Calculated properties

## TiN(111), with a full layer of O in the places of the next N, and H on one O in three, carrying the product of Ru(chd)(CO)3 → Ru(chd)(CO)2* + CO, reaction Ru(chd)(CO)2* + H2 → Ru(chd)(CO)(H2)* + CO, 0.93 nm² cell
r2SCAN+rVV10 results
length of the Ru-H bond created by the reaction, measured in the product: 1.76 Å

## amorphous SiO$_{2}$ surface bearing 4.1 OH groups per nm², reaction O-H* + Y(MeCp)3 → O-Y(MeCp)2* + MeCpH (Y(MeCp)3 = tris(methylcyclopentadienyl)yttrium), 10 Pa gas pressure, 1.45 nm² cell
transition-state theory on optB88-vdW//r2SCAN+rVV10 results
remark: r2SCAN+rVV10 missed its lab check on sticking probabilities; one patch of a glass that a learned potential made; the slab has a lower form
log10 of the net rate per site in s⁻¹ at 150 °C, ignoring competing reactions: 4.2
log10 of the net rate per site in s⁻¹ at 250 °C, ignoring competing reactions: 4.1
log10 of the net rate per site in s⁻¹ at 350 °C, ignoring competing reactions: 4.1
log10 of the net rate per site in s⁻¹ at 450 °C, ignoring competing reactions: 4.0

## clean Ru(0001), reaction Ru(acac)3 → C15H20O6Ru* + H* (by C-H scission; Ru(acac)3 = tris(acetylacetonato)ruthenium) at a full inhibitor layer of (dimethylamino)trimethylsilane (bound by SiMe3(NMe2) → SiC5H14N* + ½ H2; 1.9 per nm²), supercell area of 1.57 nm²
r2SCAN+rVV10 results
remark: not checked against measurements; the inhibitors move aside, over an unknown barrier
reaction energy before product desorption, relative to the separated reactants: -0.90 eV

## clean W(110), reaction Al(iBu)3 → Al(iBu)2* + iBu* (Al(iBu)3 = triisobutylaluminium) at a full inhibitor layer of aniline (bound by aniline → C6H6N* + ½ H2; 2.7 per nm²), supercell area of 1.48 nm²
optB88-vdW//r2SCAN+rVV10 results
remark: not checked against measurements; an unconfirmed saddle
E$_{TS}$ − E(separated reactants): 1.70 eV
activation energy from the adsorbed state: 3.24 eV
E$_{TS}$(inhibited) − E$_{TS}$(uninhibited), each at its best site: 4.26 eV